Computed values

Crystal; System; Theory; Remark; Dissociation energy at 0 K [eV]
gas-phase dissociation n-C3F7⁺ → C2F5 + CF2⁺; parent molecule: heptafluoropropyl radical; ωB97M-V//ωB97X-D3(BJ); not checked against measurements; 4.57
neutral loss of FeOCl from rearranged gaseous FeOCl₂⁺ yielding Cl⁺; -; ωB97M-V//ωB97X-D3(BJ); "not checked against measurements; the double hybrid and the other functionals disagree; unsure, as CCSD(T) disagrees; a ground state's spin is unsure"; 5.24
the gas-phase dissociation WOBr4⁻ → WOBr3 + Br⁻; -; ωB97M-V//ωB97X-D3(BJ); not checked against measurements; 2.67
the gas-phase dissociation RhH(PF3)⁻ → RhH⁻ + PF3; -; ωB97M-V//ωB97X-D3(BJ); not checked against measurements; 2.62